{"formula": "alpha-Al2O3", "sg": "R-3c", "case": "Rh on Al's site, in its lowest form at each charge", "xc": "HSE06", "remark": "not checked against measurements", "Ω_rel for q = +1 with EF at the valence-band maximum [Å³]": 5.2, "defect relaxation volume in charge state +1 at EF = E_CBM [Å³]": 13.4}
{"formula": "polar tetragonal (P4mm) PbTiO3(001) slab between the (001) faces of two short-circuited platinum electrodes", "case": "17 cation planes thick, ending in PbO, fcc Pt strained to fit the film, abrupt single-domain model, with Sr in place of all the outermost cations at its top interface, polarized toward the top interface", "xc": "r²SCAN+rVV10", "remark": "not checked against measurements; carriers spilled into the film in r2SCAN+rVV10, so barriers and fields reflect a pinned band edge, not the interface", "zero-field polarization Pz of the local structure in the middle of the film [μC/cm²]": 66.1, "electric displacement D at the film center [μC/cm²]": 63.4}
{"formula": "oxygen vacancy in amorphous In–Ga–Zn–O (In:Ga:Zn = 3:1:2)", "xc": "HSE06", "remark": "a learned potential made the glass; not checked against measurements; the RPA puts such levels lower in energy; some of its traps are shallow in r2SCAN, and may ionise in a larger cell", "inter-sample standard deviation of the +2/0 thermodynamic charge transition level, between the lowest-energy sites of each charge state [eV]": 0.17}
{"formula": "eta2-CuAl", "case": "J ∥ [010] on (100), single crystal, Fuchs-Sondheimer-type diffuse surfaces with p = 0", "xc": "r²SCAN + a Boltzmann size-effect model", "remark": "not checked against measurements; its bulk resistivity comes from a calculation that missed its lab check", "thin-film resistivity at 295 K and 5 nm thickness [μΩ·cm]": 15.1, "thin-film resistivity at 295 K and 10 nm thickness [μΩ·cm]": 9.79, "thin-film resistivity at 295 K and 20 nm thickness [μΩ·cm]": 6.88}
{"formula": "InP", "case": "substitutional beryllium impurity at the indium site (BeIn)", "xc": "HSE06 + a hydrogenic model with r²SCAN's band mass", "remark": "not checked against measurements", "acceptor ionization energy (0/-) [eV]": 0.04, "Ec − ε(0/-) [eV]": 1.37, "expt.": "InP (F-43m): defect level above the valence band 41 meV (for Be, acceptor, cation site, photoluminescence)"}
{"formula": "β-Si3N4", "sg": "P63/m", "case": "C on Si's site next to interstitial H, charge -1, atom: N with 1 C at 1.54 Å and 2 Si at 1.75 to 1.76 Å, 1.5 Å from the defect", "xc": "PBEsol ΔSCF on r²SCAN geometries", "remark": "such values missed their lab check", "nitrogen 1s core-electron binding energy minus its value at the same site in the defect-free lattice [eV]": -0.17, "N 1s core-level binding energy shift relative to the average over N sites in the perfect crystal [eV]": -0.08}
{"formula": "reaction Ru(chd)(CO)3* + O* → Ru(CO)3* + cyclo[CH(O)CH2CH2CHCHCH]* on Ru(0001) precovered with 7.5 O per nm²", "case": "1.59 nm² cell, chd: 1,3-cyclohexadiene", "xc": "harmonic transition-state theory on optB88-vdW//rev-vdW-DF2", "remark": "the same calculation in rev-vdW-DF2 missed its lab check on clean surfaces' barriers; the barrier may be too high, as the path starts above the reactants' lowest state; only an estimate, as no saddle converged; may be too fast, as any rise to the separated fragments isn't counted", "log10 of the forward rate coefficient in s⁻¹ per surface site at 200 °C, for unit coverages of the reactants": -18.4, "log10 of the forward rate coefficient in s⁻¹ per surface site at 300 °C, for unit coverages of the reactants": -12.5, "log10 of the forward rate coefficient in s⁻¹ per surface site at 400 °C, for unit coverages of the reactants": -8.3}
{"formula": "aqueous [CeCl2(H2O)7]⁺", "case": "capped square antiprismatic, doublet", "xc": "B3LYP-D4/C-PCM with no outer waters", "minimum cerium-to-chlorine bond distance [angstrom]": 2.917, "maximum Ce–Cl bond length [angstrom]": 3.008, "distance from Ce to the nearest coordinated water oxygen [angstrom]": 2.590, "longest Ce–OH2 bond length [angstrom]": 2.623}
{"formula": "wurtzite GaN", "sg": "P63mc", "case": "Pd on Ga's site, net spin 3 μB at charge 0 and 2 μB at charge -1", "xc": "r²SCAN + one-dimensional multiphonon theory with HSE06 coupling", "remark": "other routes probably dominate; such values missed their lab check badly, and real capture can be far faster", "hole capture cross section by direct multiphonon emission at 300 K for the defect in charge state -1 [cm²]": 1.5e-20}
{"formula": "gaseous PH2(SH)", "case": "name: (sulfanyl)phosphine", "xc": "CCSD(T)//ωB97X-D3(BJ)", "remark": "not checked against measurements", "vertical ionization potential [eV]": 9.94, "adiabatic ionisation energy [eV]": 9.10, "adiabatic EA [eV]": 0.04, "vertical photodetachment energy of the anion [eV]": 1.35}
{"formula": "ion-pair production in the gas phase (e + OsOF3 → OsF3⁺ + O⁻ + e)", "xc": "B2GP-PLYP-D3(BJ)//ωB97X-D3(BJ)", "remark": "not checked against measurements", "minimum energy thermochemically required for the reaction at 0 K [eV]": 13.87}
{"formula": "CuCl2 surface with (001) orientation", "case": "ligand transfer Cl* + Zn(C2H5)2 → C2H5* + ZnCl(C2H5), which hands C2H5 to a top Cu atom (originally bonded to 4 Cl), 1.67 nm² surface cell", "xc": "r²SCAN+rVV10", "remark": "a lower magnetic state may exist", "difference in zero-point vibrational energy between the transition state and the separated reactants [eV]": -0.04}
{"formula": "indium zinc oxide (amorphous, 5 In per 1 Zn)", "case": "O atom (bonded to 3 In and 1 Zn; 3.48 Å from the defect) at interstitial H (charge -1; as H on metal; nearest metals In at 1.9 Å, In at 1.9 Å, Zn at 2.8 Å, Zn at 2.9 Å and In at 3.1 Å)", "xc": "r2SCAN", "remark": "such values missed their lab check; a learned potential made the glass; usually not the lowest form at this charge; includes a lasting rearrangement of the glass", "¹⁷O QCC (C_Q) [MHz]": -2.68, "asymmetry parameter of the nuclear quadrupole interaction": 0.51}
{"formula": "bare amorphous InGaZnO4", "case": "surface Ga atom (bonded to 3 O, and to F of the adsorbate; 1.8 Å below the adsorbate-free surface's top heavy atom) beside reacted XeF2 (split into Xe (on Zn) and 2 × F (on Ga)), coverage 0.86 per nm²", "xc": "r²SCAN ΔSCF on r²SCAN+rVV10 geometries", "remark": "its lab check passed, but had no case like this; one small patch, and a learned potential made the glass; other products may be lower", "Ga 2p3/2 BE shift from the substrate signal [eV]": 0.50, "initial-state contribution to the Ga 2p3/2 core-level shift relative to the substrate peak [eV]": -0.03, "ΔBE_final(Ga 2p3/2) vs. substrate peak [eV]": 0.53}
{"formula": "Si_Cu substitution at the (101)[010] STGB in θ-CuAl2", "case": "solute coverage of 1.08 nm⁻²", "xc": "PBEsol", "remark": "not checked against measurements; a lower structure of the clean boundary exists; the solute's site lies off the boundary plane", "E_seg (best site, relative to the matching site in bulk CuAl2, negative if bound) [eV]": 0.10}
{"formula": "amorphous 1:1:2 indium-gallium-zinc oxide", "case": "Zn atom (bonded to 4 O; 3.33 Å from the defect) at an O vacancy (charge +2; the missing O was bonded to 1 In, 1 Ga and 2 Zn; nearest metals Zn at 1.7 Å, In at 2.3 Å, Ga at 2.5 Å, Zn at 3.1 Å and Zn at 3.3 Å)", "xc": "r2SCAN", "remark": "not checked against measurements; a learned potential made the glass; includes a lasting rearrangement of the glass; without the cell's charged background, about 0.2 eV higher per unit of positive charge; with the core hole its sign may differ", "initial-state ΔBE(Zn 1s) vs. the Zn mean in the defect-free film [eV]": 0.54, "initial-state contribution to the Zn 1s binding energy shift, referenced to the same atom with no defect present [eV]": -0.02}